Within GGA-PBEsol, tetragonal PtNi$_3$ (P4/mmm, no. 123) is found to have an a of 2.613 Å, a lattice parameter c of 6.866 Å, a ρ$_{calc}$ of 13.15 g cm⁻³, an average nearest-neighbour interatomic distance of 2.480 Å and a smallest interatomic separation of 2.436 Å. monoclinic NiAu (C2/m, no. 12) was studied in GGA-PBEsol, where its a equals 9.215 Å, its cell length b equals 2.771 Å, its lattice parameter c equals 4.476 Å, its ρ$_{calc}$ equals 15.54 g cm⁻³, its average nearest-neighbour interatomic distance equals 2.532 Å and its β angle of the conventional unit cell equals 107.0 deg.